PBEsol run on InSn2Y2 (space group P4/mbm) (remark: doubtful) finished: density of states within about 0.2 eV of the Fermi level = 0.565 states/eV per atom